SrI2 (Pnnm, orthorhombic) by HSE06 => calculated lowest direct bandgap 4.87 eV